DFT results

At the r2SCAN meta-GGA level, a free-standing 2D crystal of 2H-niobium disulphide (1 layer) shows a work function of 6.2 eV.

At the DFT (PBE) level, Zr substituting for Ta (site 1 of 3) in Ta3NbN4 in Pm (16.7% Zr) shows a lattice constant a of 5.673 Å, a lattice constant b of 3.254 Å, a lattice constant c of 5.765 Å, a mean distance from the doped site to its 4 nearest neighbours of 2.185 Å and a change in volume per atom of 2.125 %.